DFT results

NbVO5 (space group P4/nmm) by GGA-PBEsol -> hole conductivity effective mass (directional harmonic mean) 2.030 mₑ